Simulation summary

C$_{12}$H$_{9}$ClN$_{2}$O in P$\bar{1}$ by r2SCAN+rVV10 → electron mass (at 5° from [01−1]) 2.7 m_e, electron mass (at 27° from [1−1−1]) 4.5 m_e, electron mass (at 24° from [110]) 6.0 m_e
PuTl$_{2}$Br$_{2}$Cl$_{4}$ in C2/m by r2SCAN+rVV10 → electron mass (along a) 5.8 m_e, electron mass (along b) 19 m_e
EuSr$_{4}$Cl$_{10}$ in I4/mmm by r2SCAN+rVV10 → electron mass (in the ab plane) 0.66 m_e, electron mass (along c) 8.8 m_e
FrCmPo2 in R-3m by r2SCAN+rVV10 → electron mass (in the ab plane) 0.48 m_e, electron mass (along c) 0.83 m_e
TaPaCrO$_{6}$ in C2/c by r2SCAN+U → electron mass (at 8° from [101]) 5.4 m_e, electron mass (along b) 9.3 m_e, electron mass (at 17° from [10−1]) 28 m_e
Rb3Sc2F9 in R-3c by r2SCAN → electron mass (along c) 1.8 m_e
CH$_{6}$GeI$_{3}$N$_{3}$ in P2$_{1}$/c by r2SCAN+rVV10 → electron mass (at 5° from a) 0.75 m_e, electron mass (at 5° from the normal to the ab plane) 1.1 m_e, electron mass (along b) 8.4 m_e
MnZnCa$_{2}$O$_{5}$ in Cmc2$_{1}$ by r2SCAN+U → electron mass (along a) 0.65 m_e, electron mass (along c) 0.96 m_e
Sb$_{2}$OS$_{2}$ in Cmc2$_{1}$ by r2SCAN+rVV10 → electron mass (along b) 0.17 m_e, electron mass (along a) 0.29 m_e, electron mass (along c) 0.89 m_e
NpMg$_{3}$Li$_{2}$S$_{6}$ in C2/m by r2SCAN → electron mass (normal to the ab plane) 5.7 m_e, electron mass (along b) 10 m_e, electron mass (along a) 24 m_e
C12H8AgN3O3S in #2 by r2SCAN+rVV10 → electron mass (at 6° from a) 3.9 m_e, electron mass (at 22° from [111]) 11 m_e
TiCo$_{2}$O$_{4}$ in Imma by r2SCAN+U → electron mass (along b) 1.0 m_e, electron mass (along a) 1.4 m_e, electron mass (along c) 2.8 m_e
SnSHI in C2/m by r2SCAN+rVV10 → electron mass (at 11° from a) 0.19 m_e, electron mass (along b) 0.50 m_e, electron mass (at 11° from the normal to the ab plane) 2.4 m_e
BiTb$_{3}$Rb$_{4}$S$_{8}$ in R$\bar{3}$m by r2SCAN+rVV10 → electron mass (in the ab plane) 0.61 m_e, electron mass (along c) 0.73 m_e
CsInH$_{2}$P$_{2}$O$_{8}$ in P2$_{1}$/c by r2SCAN → electron mass (at 21° from a) 0.50 m_e, electron mass (at 5° from [101]) 0.56 m_e, electron mass (along b) 0.57 m_e
Ti$_{3}$O$_{8}$Se in P1 by r2SCAN → electron mass (at 12° from [1−1−1]) 1.4 m_e, electron mass (at 5° from [1−11]) 2.5 m_e, electron mass (at 18° from [110]) 3.9 m_e
C14H12N2O8 in P-1 by r2SCAN+rVV10 → electron mass (at 3° from a) 4.5 m_e, electron mass (at 5° from c) 9.5 m_e
VPb$_{2}$NaF$_{8}$ in P$\bar{1}$ by r2SCAN+U → electron mass (along b) 34 m_e
ZnNaK$_{2}$H$_{5}$ in I4/mcm by r2SCAN → electron mass (in the ab plane) 0.56 m_e, electron mass (along c) 0.51 m_e
FeH$_{3}$C$_{4}$PO$_{4}$ in Cc by r2SCAN+rVV10 → electron mass (along [10−1]) 2.5 m_e, electron mass (at 14° from [101]) 17 m_e, electron mass (along b) 45 m_e
Nb$_{3}$SeIBr$_{3}$Cl$_{3}$ in P3m1 by r2SCAN+rVV10 → electron mass (in the ab plane) 7.0 m_e, electron mass (along c) 1.8 m_e
CaSbO$_{2}$At in Cmcm by r2SCAN → electron mass (along b) 0.57 m_e, electron mass (along c) 0.57 m_e, electron mass (along a) 0.70 m_e
In$_{2}$LiNaCl$_{4}$ in P1 by r2SCAN+rVV10 → electron mass (at 9° from b) 0.16 m_e, electron mass (at 4° from the normal to the bc plane) 0.73 m_e, electron mass (at 9° from the normal to the ab plane) 1.0 m_e
Ag$_{2}$BaSiTe$_{2}$S$_{2}$ in Fmm2 by r2SCAN+rVV10 → electron mass (along b) 0.31 m_e, electron mass (along a) 0.32 m_e, electron mass (along c) 0.40 m_e